Q: What does DFT-HSE06 give for PdAg3Au3In5 (P3m1)?
A: The computed band gap is 0.00 eV.

Task: estimate the HSE06+BSE result for Al2PN (Amm2).
Answer: median energy of optical transitions 4.758 eV